With ωB97M-V/SMD//B3LYP-D4, we obtain for the first transition state in the aqueous cleavage of the Si-O bond of SiH(OSiH3)2-OSiH3 (a cluster model of hydrogen silsesquioxane) by water (3 further explicit waters, in pure water, associative path; at this point: Si-O forms) a Wiberg index of the scissile Si–O bond to the leaving group of 0.68, an IAO partial charge of the central Si of 1.63 e, a leaving-oxygen IAO charge of -1.00 e and a Si-O WBO (bond being formed) of 0.24. With ωB97M-V/SMD//B3LYP-D4, we obtain for the fourth transition state in the aqueous cleavage of the Si-O bond of Si(OSiH3)2(NH2)-OSiH3 (a cluster model of silicon oxynitride) by HF with H3O⁺ (3 further explicit waters, etchant at 1 mol/L, its parts already together, associative path; at this point: Si-O breaks) a Wiberg index of the scissile Si–O bond to the leaving group of 0.03, an IAO partial charge of the central Si of 1.92 e and a leaving-oxygen IAO charge of -0.91 e. Calculations on the first intermediate in the aqueous cleavage of the Si-O bond of Si(OH)3-OZr(OH)3 (a cluster model of a silicate of Zr) by HF2⁻ (3 further explicit waters, etchant at 1 mol/L, associative path; at this point: adduct) with ωB97M-V/SMD//B3LYP-D4 yield a Wiberg index of the scissile Si–O bond to the leaving group of 0.70, an IAO partial charge of the central Si of 1.89 e, a leaving-oxygen IAO charge of -0.93 e and a Si-F WBO (newly formed bond) of 0.46. Calculations on aqueous Si(OSi(OH)3)(OH)2-OSi(OH)3 (bond at the dash intact, prior to any attack) with ωB97M-V/SMD//B3LYP-D4 yield a Wiberg index of the scissile Si–O bond to the leaving group of 0.71, an IAO partial charge of the central Si of 1.98 e, a leaving-oxygen IAO charge of -1.02 e, an orbital energy of the HOMO of -11.515 eV and an E(LUMO) (may correspond to a diffuse state) of 0.442 eV. With ωB97M-V/SMD//B3LYP-D4, we obtain for the first transition state in the aqueous cleavage of the Si-O bond of SiH2(SiH3)-OH (a cluster model of silicon) by HF2⁻ (3 further explicit waters, etchant at 1 mol/L, associative path; at this point: Si-F forms) a Wiberg index of the scissile Si–O bond to the leaving group of 0.70, an IAO partial charge of the central Si of 0.88 e, a leaving-oxygen IAO charge of -0.87 e and a Si-F WBO (bond being formed) of 0.11. Calculations on the second transition state in the aqueous cleavage of the Si-O bond of SiH(OH)2-OSiH3 (a cluster model of hydrogen silsesquioxane) by H3PO4 (3 further explicit waters, etchant at 1 mol/L, associative path; at this point: H transfer) with ωB97M-V/SMD//B3LYP-D4 yield a Wiberg index of the scissile Si–O bond to the leaving group of 0.44, an IAO partial charge of the central Si of 1.62 e and a leaving-oxygen IAO charge of -0.93 e. Calculations on the second transition state in the aqueous cleavage of the Si-O bond of SiF2-O in the ring SiF2O(SiH2O)2 (a cluster model of strained SiO2) by H3PO4 (3 further explicit waters, etchant at 1 mol/L, associative path; at this point: H transfer) with ωB97M-V/SMD//B3LYP-D4 yield a Wiberg index of the scissile Si–O bond to the leaving group of 0.42, an IAO partial charge of the central Si of 1.98 e and a leaving-oxygen IAO charge of -0.91 e. With ωB97M-V/SMD//B3LYP-D4, we obtain for the third transition state in the aqueous cleavage of the Si-O bond of Si(OH)3-OPO(OH)2 (a cluster model of phosphosilicate glass) by HF with H3O⁺ (3 further explicit waters, etchant at 1 mol/L, its parts already together, associative path; at this point: Si-O breaks) a Wiberg index of the scissile Si–O bond to the leaving group of 0.20, an IAO partial charge of the central Si of 1.97 e and a leaving-oxygen IAO charge of -0.99 e. Calculations on the first transition state (TS1) along the pathway by which NH3 breaks the Si–O bond of Si(OH)3-OSi(OH)3 (a cluster representing SiO2) in water (3 further explicit waters, etchant at 1 mol/L, associative path; at this point: Si-N forms) with ωB97M-V/SMD//B3LYP-D4 yield a Wiberg index of the scissile Si–O bond to the leaving group of 0.69, an IAO partial charge of the central Si of 1.90 e, a leaving-oxygen IAO charge of -1.02 e and a Si-N WBO (bond being formed) of 0.23. Calculations on the first transition state in the aqueous cleavage of the Si-O bond of Si(OH)3-OTi(OH)3 (a cluster model of a silicate of Ti) by water (3 further explicit waters, in pure water, associative path; at this point: Si-O forms and H transfer) with ωB97M-V/SMD//B3LYP-D4 yield a Wiberg index of the scissile Si–O bond to the leaving group of 0.64, an IAO partial charge of the central Si of 1.87 e, a leaving-oxygen IAO charge of -0.82 e and a Si-O WBO (bond being formed) of 0.43. Calculations on the first transition state in the aqueous cleavage of the Si-O bond of Si(OSiH3)2Cl-OSiH3 (a cluster model of SiO2) by H3PO4 (3 further explicit waters, etchant at 1 mol/L, associative path; at this point: Si-O forms) with ωB97M-V/SMD//B3LYP-D4 yield a Wiberg index of the scissile Si–O bond to the leaving group of 0.76, an IAO partial charge of the central Si of 1.76 e, a leaving-oxygen IAO charge of -1.00 e and a Si-O WBO (bond being formed) of 0.21. Calculations on aqueous Si(OH)2(O⁻)-OSiH3 (bond at the dash intact, prior to any attack) with ωB97M-V/SMD//B3LYP-D4 (remark: continuum solvation is poor at so high a charge) yield a Wiberg index of the scissile Si–O bond to the leaving group of 0.64, an IAO partial charge of the central Si of 1.86 e, a leaving-oxygen IAO charge of -1.04 e, an orbital energy of the HOMO of -9.710 eV and an E(LUMO) (may correspond to a diffuse state) of 0.782 eV. With ωB97M-V/SMD//B3LYP-D4, we obtain for the first intermediate along the pathway for aqueous Si–O cleavage by H3PO4 in SiO2 modeled as the Si(OSiH3)3-OSiH3 cluster (3 further explicit waters, etchant at 1 mol/L, associative path; at this point: adduct) a Wiberg index of the scissile Si–O bond to the leaving group of 0.63, an IAO partial charge of the central Si of 1.85 e and a leaving-oxygen IAO charge of -0.98 e. Calculations on the third transition state in the aqueous cleavage of the Si-O bond of Si(OH)2-O in the ring Si(OH)2O(Si(OH)2O)3 (a cluster model of SiO2) by HF (3 further explicit waters, etchant at 1 mol/L, associative path; at this point: H transfer) with ωB97M-V/SMD//B3LYP-D4 yield a Wiberg index of the scissile Si–O bond to the leaving group of 0.40, an IAO partial charge of the central Si of 1.93 e and a leaving-oxygen IAO charge of -0.92 e. With ωB97M-V/SMD//B3LYP-D4, we obtain for the first transition state in the aqueous cleavage of the Si-O bond of Si(OH)3-OAl(OH)3⁻ (a cluster model of a silicate of Al) by HF (3 further explicit waters, etchant at 1 mol/L, associative path; at this point: Si-F forms) a Wiberg index of the scissile Si–O bond to the leaving group of 0.78, an IAO partial charge of the central Si of 1.90 e, a leaving-oxygen IAO charge of -1.07 e and a Si-F WBO (bond being formed) of 0.23. Calculations on the third transition state in the aqueous cleavage of the Si-O bond of Si(OH)3-OSn(OH)3 (a cluster model of a silicate of Sn) by F⁻ (3 further explicit waters, etchant at 1 mol/L, associative path; at this point: Si-O breaks) with ωB97M-V/SMD//B3LYP-D4 yield a Wiberg index of the scissile Si–O bond to the leaving group of 0.23, an IAO partial charge of the central Si of 1.93 e and a leaving-oxygen IAO charge of -0.85 e. Calculations on the second transition state in the aqueous cleavage of the Si-O bond of Si(OH)3-OSi(OH)3 (a cluster model of SiO2) by acid hydrolysis with H3O⁺ (no further explicit waters, etchant at 1 mol/L, associative path; at this point: Si-O breaks) with ωB97M-V/SMD//B3LYP-D4 yield a Wiberg index of the scissile Si–O bond to the leaving group of 0.20, an IAO partial charge of the central Si of 1.94 e and a leaving-oxygen IAO charge of -0.85 e. Calculations on the first transition state (TS1) along the pathway by which H2SO4 breaks the Si–O bond of Si(OSiH3)(OH)2-OSiH3 (a cluster representing SiO2) in water (3 further explicit waters, etchant at 1 mol/L, its parts already together, associative path; at this point: Si-O forms and 2 H transfers) with ωB97M-V/SMD//B3LYP-D4 yield a Wiberg index of the scissile Si–O bond to the leaving group of 0.53, an IAO partial charge of the central Si of 1.86 e, a leaving-oxygen IAO charge of -0.97 e and a Si-O WBO (bond being formed) of 0.35. Calculations on the first intermediate in the aqueous cleavage of the Si-O bond of SiF3-OSO2OH (a cluster model of SiO2 in sulfuric acid) by F⁻ (3 further explicit waters, etchant at 1 mol/L, associative path; at this point: adduct) with ωB97M-V/SMD//B3LYP-D4 yield a Wiberg index of the scissile Si–O bond to the leaving group of 0.63, an IAO partial charge of the central Si of 2.05 e and a leaving-oxygen IAO charge of -0.96 e. Calculations on the first intermediate in the aqueous cleavage of the Si-O bond of Si(OH)2-O in the ring Si(OH)2O(SiH2O)3 (a cluster model of SiO2) by HF (3 further explicit waters, etchant at 1 mol/L, associative path; at this point: adduct) with ωB97M-V/SMD//B3LYP-D4 yield a Wiberg index of the scissile Si–O bond to the leaving group of 0.64, an IAO partial charge of the central Si of 1.90 e, a leaving-oxygen IAO charge of -1.00 e and a Si-F WBO (newly formed bond) of 0.45. Calculations on the first transition state in the aqueous cleavage of the Si-O bond of Si(NHSiH3)(OSiH3)(OH)-OSiH3 (a cluster model of silicon oxynitride) by HF with H3O⁺ (3 further explicit waters, etchant at 1 mol/L, its parts already together, associative path; at this point: Si-F forms and H transfer) with ωB97M-V/SMD//B3LYP-D4 yield a Wiberg index of the scissile Si–O bond to the leaving group of 0.76, an IAO partial charge of the central Si of 1.91 e, a leaving-oxygen IAO charge of -1.00 e and a Si-F WBO (bond being formed) of 0.12. Calculations on the first transition state in the aqueous cleavage of the Si-O bond of Si(OSiH3)(OH)2-OSiH3 (a cluster model of SiO2) by HO2⁻ (keeping its O-O bond) (3 further explicit waters, etchant at 1 mol/L, associative path; at this point: Si-O forms) with ωB97M-V/SMD//B3LYP-D4 yield a Wiberg index of the scissile Si–O bond to the leaving group of 0.68, an IAO partial charge of the central Si of 1.88 e, a leaving-oxygen IAO charge of -1.02 e and a Si-O WBO (bond being formed) of 0.20. Calculations on the second intermediate in the aqueous cleavage of the Si-O bond of Si(OSiH3)F2-OSiH3 (a cluster model of SiO2) by HF with HCl (3 further explicit waters, etchant at 1 mol/L, its parts already together, associative path; at this point: adduct) with ωB97M-V/SMD//B3LYP-D4 yield a Wiberg index of the scissile Si–O bond to the leaving group of 0.41, an IAO partial charge of the central Si of 2.03 e and a leaving-oxygen IAO charge of -0.83 e. Calculations on the second intermediate in the aqueous cleavage of the Si-O bond of Si(OH)3-OH by water (helped by H3PO4) (3 further explicit waters, etchant at 1 mol/L, associative path; at this point: adduct) with ωB97M-V/SMD//B3LYP-D4 yield a Wiberg index of the scissile Si–O bond to the leaving group of 0.33, an IAO partial charge of the central Si of 1.89 e and a leaving-oxygen IAO charge of -0.70 e. With ωB97M-V/SMD//B3LYP-D4, we obtain for the second intermediate in the aqueous cleavage of the Si-O bond of SiF3-OSiH3 (a cluster model of SiO2) by HF2⁻ (3 further explicit waters, etchant at 1 mol/L, associative path; at this point: adduct) a Wiberg index of the scissile Si–O bond to the leaving group of 0.49, an IAO partial charge of the central Si of 1.99 e and a leaving-oxygen IAO charge of -0.98 e. Calculations on the second transition state for Si–O bond breaking in SiO2 wet etching by aqueous F⁻ (cluster model Si(OH)2F-OSiH3) (3 further explicit waters, etchant at 1 mol/L, associative path; at this point: Si-O breaks) with ωB97M-V/SMD//B3LYP-D4 yield a Wiberg index of the scissile Si–O bond to the leaving group of 0.13, an IAO partial charge of the central Si of 2.01 e and a leaving-oxygen IAO charge of -1.04 e. Calculations on the first transition state in the aqueous cleavage of the Si-O bond of Si(OH)3-OSi(OH)F2 (a cluster model of SiO2) by water (helped by H3PO4) (3 further explicit waters, etchant at 1 mol/L, associative path; at this point: Si-O forms) with ωB97M-V/SMD//B3LYP-D4 yield a Wiberg index of the scissile Si–O bond to the leaving group of 0.60, an IAO partial charge of the central Si of 1.91 e, a leaving-oxygen IAO charge of -1.03 e and a Si-O WBO (bond being formed) of 0.24. With ωB97M-V/SMD//B3LYP-D4, we obtain for the first intermediate in the aqueous cleavage of the Si-O bond of Si(OH)F2-OSi(OH)3 (a cluster model of SiO2) by acid hydrolysis with H3O⁺ (3 further explicit waters, etchant at 1 mol/L, associative path; at this point: adduct) a Wiberg index of the scissile Si–O bond to the leaving group of 0.69, an IAO partial charge of the central Si of 2.01 e and a leaving-oxygen IAO charge of -1.02 e. With ωB97M-V/SMD//B3LYP-D4, we obtain for the first transition state in the aqueous cleavage of the Si-O bond of Si(CH3)-O at a corner of the cage Si4O6, whose other corners bear H (a cluster model of a low-k organosilicate) by HF (3 further explicit waters, etchant at 1 mol/L, associative path; at this point: Si-F forms and H transfer) a Wiberg index of the scissile Si–O bond to the leaving group of 0.66, an IAO partial charge of the central Si of 1.78 e, a leaving-oxygen IAO charge of -0.99 e and a Si-F WBO (bond being formed) of 0.19. With ωB97M-V/SMD//B3LYP-D4, we obtain for the second intermediate in the aqueous cleavage of the Si-O bond of Si(OH)3-OSiF3 (a cluster model of SiO2) by water (helped by H3PO4) (3 further explicit waters, etchant at 1 mol/L, associative path; at this point: adduct) a Wiberg index of the scissile Si–O bond to the leaving group of 0.50, an IAO partial charge of the central Si of 1.88 e and a leaving-oxygen IAO charge of -1.03 e. Calculations on the third transition state in the aqueous cleavage of the Si-O bond of Si(CH=CH2)(OH)2-OSiH3 (a cluster model of a low-k film or a silane's monolayer) by H3PO4 (3 further explicit waters, etchant at 1 mol/L, associative path; at this point: Si-O breaks) with ωB97M-V/SMD//B3LYP-D4 yield a Wiberg index of the scissile Si–O bond to the leaving group of 0.19, an IAO partial charge of the central Si of 1.77 e and a leaving-oxygen IAO charge of -0.87 e. With ωB97M-V/SMD//B3LYP-D4, we obtain for Int2 (SiF3-OSiF3 + HF, Si–O cleavage, SiO2 cluster model, aq.) (3 further explicit waters, etchant at 1 mol/L, associative path; at this point: adduct) a Wiberg index of the scissile Si–O bond to the leaving group of 0.52, an IAO partial charge of the central Si of 1.99 e and a leaving-oxygen IAO charge of -1.04 e.